Computed values

Calculations on AlBi₂O₆Sc (space group R3, rhombohedral) with RPBE yield a mean electron effective mass of 0.56 m_e.
With LAK, we obtain for GaLa₂O₆Sc (space group Fm3̄m, cubic) a mean electron effective mass of 0.65 m_e.
With PBEsol, we obtain for ZrGeSiN4 (space group Pm) a mean electron effective mass of 0.64 m_e.
With PBEsol, we obtain for BaCaF₄ (space group R3̄m, rhombohedral) (-0.75% biaxial strain in the (11-20) plane) a mean electron effective mass of 0.50 m_e.
Calculations on Sn2PtS6 (space group P-3m1) with PW91 yield a mean electron effective mass of 0.40 m_e.
With optB88-vdW, we obtain for Al₃As₂BP₂ (space group P3m1, trigonal) a mean electron effective mass of 0.14 m_e.
Calculations on PbSrPt2O6 (space group P-6m2) with mBJ yield a mean electron effective mass of 0.90 m_e.
Calculations on BSbO4 (space group I41/amd) with LDA yield a mean electron effective mass of 0.26 m_e.
With PBE+D3(BJ), we obtain for Ga₂In₂SSe₃ (space group P3m1, trigonal) (-2% biaxial strain in the (0001) plane) a mean electron effective mass of 0.13 m_e.
With LDA+U, we obtain for MnNi3F8 (space group P2/m) a mean electron effective mass of 2.21 m_e.
Calculations on AlGaB2N4 (space group Amm2) (-1% uniaxial strain along [001]) with LDA (remark: doubtful) yield a mean electron effective mass of 0.66 m_e.
With LDA, we obtain for hexagonal boron nitride (-2% biaxial strain in the (0001) plane) a mean electron effective mass of 0.51 m_e.